Calculated properties

Within r2SCAN on HSE06 geometries, the Y-La pair (Y_{Hf}–La_{Hf}) in orthorhombic HfO2 (space group Pca21, orthorhombic) (charge -1, spin 1/2, about C1 symmetry, nucleus: Hf with 7 O at 2.04 to 2.25 Å, 4.07 Å from the atom with the most spin) (remark: this charge is never the stable one; the electron may be partly the host's own) is found to have an atomic spin population (Voronoi partitioning) of 0.007 electrons.